Within r2SCAN, GdCoSi2 (Cmcm) is found to have a density of electronic states at ε$_F$ of 0.42 per eV per atom.

Within r2SCAN, orthorhombic ScTaRu (Cmcm) is found to have a density of electronic states at ε$_F$ of 0.81 per eV per atom.

Within r2SCAN, PuBe13 (Fm-3c) is found to have a density of electronic states at ε$_F$ of 0.22 per eV per atom.

tetragonal La$_2$Pd$_3$ZnGa$_4$ (P-4m2) was studied in r2SCAN, where its density of electronic states at ε$_F$ equals 0.69 per eV per atom.

Within r2SCAN, hexagonal BaRh$_2$Ga$_9$ (P6/mmm) is found to have a density of electronic states at ε$_F$ of 0.15 per eV per atom.

Within r2SCAN, hexagonal Mg$_{15}$Cu (P-6m2) is found to have a density of electronic states at ε$_F$ of 0.36 per eV per atom.

monoclinic Ca$_2$PdBi$_2$ (C2/m) was studied in r2SCAN+rVV10, where its density of electronic states at ε$_F$ equals 0.38 per eV per atom.

Within r2SCAN+rVV10, Cs2PaNpSe6 (Fm-3m) is found to have a density of electronic states at ε$_F$ of 0.63 per eV per atom.

Ce2TaS6 (P21/c) was studied in r2SCAN, where its density of electronic states at ε$_F$ equals 0.72 per eV per atom.

orthorhombic CaAu (Cmcm) was studied in r2SCAN, where its density of electronic states at ε$_F$ equals 0.63 per eV per atom.

hexagonal Zr$_2$Mn$_3$Ru (P6$_3$/mmc) was studied in r2SCAN, where its density of electronic states at ε$_F$ equals 0.92 per eV per atom.

trigonal Pd$_2$IrTe$_6$ (P-31m) was studied in r2SCAN+rVV10, where its density of electronic states at ε$_F$ equals 0.31 per eV per atom.

ScZrFeSi2 (C2/m) was studied in r2SCAN, where its density of electronic states at ε$_F$ equals 0.49 per eV per atom.

orthorhombic Ba$_2$CuGe$_2$Si (Fmmm) was studied in r2SCAN, where its density of electronic states at ε$_F$ equals 0.15 per eV per atom.

Nb3V5Ir4B8 (Pm) was studied in r2SCAN, where its density of electronic states at ε$_F$ equals 0.51 per eV per atom.

monoclinic La$_6$IrPd$_3$ (P2$_1$/c) was studied in r2SCAN, where its density of electronic states at ε$_F$ equals 0.85 per eV per atom.

orthorhombic Hf$_3$S (Cmcm) was studied in r2SCAN, where its density of electronic states at ε$_F$ equals 0.60 per eV per atom.

Within r2SCAN, Ba8NiAgAu2 (P2/m) is found to have a density of electronic states at ε$_F$ of 0.80 per eV per atom.

Within r2SCAN, YHg3 (P63/mmc) is found to have a density of electronic states at ε$_F$ of 0.46 per eV per atom.

Within r2SCAN, rhombohedral Mg$_4$Ag$_3$Zn (R-3m) is found to have a density of electronic states at ε$_F$ of 0.26 per eV per atom.

Within r2SCAN, tetragonal Ba$_5$MgIn$_4$ (P4/mmm) is found to have a density of electronic states at ε$_F$ of 0.76 per eV per atom.

CrPd3H (Pm-3m) was studied in r2SCAN, where its density of electronic states at ε$_F$ equals 0.58 per eV per atom.

monoclinic CrRh$_3$As$_4$ (Pm) was studied in r2SCAN, where its density of electronic states at ε$_F$ equals 0.40 per eV per atom.

Within r2SCAN, tetragonal ZrTaN (P4/nmm) is found to have a density of electronic states at ε$_F$ of 0.47 per eV per atom.

Within r2SCAN, cubic Ca$_6$Bi$_2$ON (Fm-3m) is found to have a density of electronic states at ε$_F$ of 0.23 per eV per atom.

monoclinic IrAu$_2$Sn$_4$ (C2/m) was studied in r2SCAN, where its density of electronic states at ε$_F$ equals 0.37 per eV per atom.

tetragonal Rb$_2$AcTa$_2$O$_7$ (I4/mmm) was studied in r2SCAN, where its density of electronic states at ε$_F$ equals 0.090 per eV per atom.

orthorhombic Y$_4$Al$_3$Si (Imm2) was studied in r2SCAN, where its density of electronic states at ε$_F$ equals 0.49 per eV per atom.

Within r2SCAN, tetragonal Ti$_3$PdIn$_2$ (P4/mmm) is found to have a density of electronic states at ε$_F$ of 0.49 per eV per atom.

Within r2SCAN, hexagonal YMgCu (P-62m) is found to have a density of electronic states at ε$_F$ of 0.77 per eV per atom.

Within r2SCAN, Li3AgHg (C2/c) is found to have a density of electronic states at ε$_F$ of 0.30 per eV per atom.

orthorhombic ZrGa$_3$Al$_2$ (Cmmm) was studied in r2SCAN, where its density of electronic states at ε$_F$ equals 0.41 per eV per atom.